| crystal | symmetry | system | measured | method | result |
|---|---|---|---|---|---|
| La2O3 | P-4m2, No. 115 | - | La2O3 (P-3m1): density = 6.58 g/cm³, cohesive energy = 7.052 eV per atom (heats of formation) | r²SCAN | density 5.79 g/cm³; cohesive energy 6.80 eV/atom |
| Ba5Ir4As4Br2F4 | I4/mmm | (001) surface | - | r²SCAN+rVV10 | surface energy 0.20 J/m2 |